In3Al2P5 (I-4m2), -2% biaxial strain in the (001) plane by PBEsol (remark: without LO-TO splitting) → highest phonon wavenumber at q = 0 (without LO–TO splitting) 438 1/cm
Ti2InC (P6_3/mmc), +2.4% biaxial strain in the (10-10) plane by PET-OMat-S (machine-learned potential) → volume per atom 15.8 Å^3/atom
CsScSe2 (R-3m) by PET-OMAD-S (machine-learned potential) → elastic modulus C44 27.85 GPa, Poisson's ratio (Voigt–Reuss–Hill average) 0.246, polycrystalline longitudinal elastic wave velocity v_l 3.902 km s⁻¹, polycrystalline shear wave velocity 2.263 km s⁻¹, Debye temperature from elastic constants 246.2 K
TeSnO4 (P2_13) by LDA (remark: doubtful: it includes the strain energy of another functional's geometry) → enthalpy of formation -1.19 eV atom⁻¹
PbVO2H (P4/mmm) by r2SCAN+rVV10 (remark: not the ground state) → magnetic moment 0.40 μB per atom
InAl2BN4 (P-42m), +2% biaxial strain in the (001) plane by r²SCAN → strain-induced change in total energy 8.174 meV per atom, mean in-plane stress σ_∥ (positive = tensile) 6.396 GPa
Na2AgCuTe2 (P-6m2) by PBEsol (remark: doubtful: the gap is so narrow that the bands may be inverted) → hole conductivity effective mass (directional harmonic mean) 0.089 m_0
TiNiCuAl (F-43m), -0.5% biaxial strain in the (001) plane by HSE12s (remark: without LO-TO splitting) → highest phonon wavenumber at q = 0 (without LO–TO splitting) 315 1/cm